DFT results

YSe on GaN(000-1) by DFT (r2SCAN) => specific interfacial energy 0.57 J/m²
Ti5Si3 on Si(001), with Ir segregated at the interface by DFT (r2SCAN) => specific interfacial energy 0.34 J/m²
Er3Si5 on Si(001), with Mo segregated at the interface by DFT (r2SCAN) => specific interfacial energy 0.88 J/m²
ReB2 on 6H-SiC(000-1) by DFT (r2SCAN) => specific interfacial energy 2.14 J/m²